Computed values

Crystal & Space group & Case & Functional & Remark & ΔE_sub [eV] \\
\hline
La3Pt4Zn4 intermetallic & C2/m & Ga atom occupying a Zn lattice site, substitution level 1/12 & r²SCAN & - & -0.41 \\
tantalum chromium oxide (Ta2Cr2O11) & R-3m & S atom occupying an O lattice site (site 3 of 3), substitution level 1/22 & vdW-DF-C09 & doubtful: it includes the strain energy of another functional's geometry & 2.27 \\